r2SCAN+U gives Fe$_{3}$(PO$_{4}$)$_{2}$(OH)$_{3}$ (Pbcn, #60) a first-neighbor distance r(H–O) of 0.97 Å, a first-neighbor distance r(P–O) of 1.51 Å and a first-neighbor distance r(Fe–O) of 1.91 Å.
DFT-r2SCAN gives Rh$_{2}$TaGa (I4/mmm, #139) a first-neighbor distance r(Rh–Ga) of 2.71 Å and a first-neighbor distance r(Rh–Ta) of 2.71 Å.
DFT-r2SCAN predicts that Fe$_{2}$MnAl (F$\bar{4}$3m, #216) has a first-neighbor distance r(Fe–Al) of 2.54 Å, a Fe–Fe nearest-neighbor distance of 2.54 Å and a first-neighbor distance r(Fe–Mn) of 2.54 Å.
DFT-r2SCAN gives La$_{2}$IrGa$_{7}$ (P$\bar{4}$m2, #115) a Ga–Ga nearest-neighbor distance of 2.53 Å, a first-neighbor distance r(Ir–Ga) of 2.53 Å and a first-neighbor distance r(La–Ga) of 3.30 Å.
r2SCAN+rVV10 predicts that Rb$_{2}$ZrSeS$_{2}$ (Cmcm, #63) has a first-neighbor distance r(Zr–Se) of 2.48 Å, a first-neighbor distance r(Zr–S) of 2.53 Å and a first-neighbor distance r(Rb–S) of 3.33 Å.
r2SCAN+U predicts that TiVO$_{4}$ (P2/c, #13) has a first-neighbor distance r(V–O) of 1.84 Å and a first-neighbor distance r(Ti–O) of 1.87 Å.
DFT-r2SCAN predicts that ScNiIn2 (I4/mmm) has a first-neighbor distance r(Ni–In) of 2.65 Å, a first-neighbor distance r(Sc–Ni) of 2.76 Å and an In–In nearest-neighbor distance of 3.11 Å.
DFT-r2SCAN predicts that Zr$_{3}$Ni$_{2}$PtZn$_{3}$ (P$\bar{6}$2m, #189) has a first-neighbor distance r(Ni–Zn) of 2.55 Å, a first-neighbor distance r(Pt–Zn) of 2.57 Å and a first-neighbor distance r(Zr–Ni) of 2.73 Å.